Computed values

Q: What does DD-PBE0 on HSE06 geometries give for a complex of Mg substituting for Ga and Zn substituting for Ga (Mg_Ga–Zn_Ga) in zinc-blende GaP (charge -1, spin 1/2, about Cs symmetry, nucleus: P with 3 Ga at 2.34 to 2.36 Å and 1 Zn at 2.40 Å, 3.68 Å from the atom with the most spin) (remark: probably depends on the cell's size; the isotropic part lacks core polarization)?
A: The isotropic component of the phosphorus-31 hyperfine tensor is 69.9 MHz and the ³¹P anisotropic hyperfine coupling constant b (A∥ = a + 2b) is 48.1 MHz.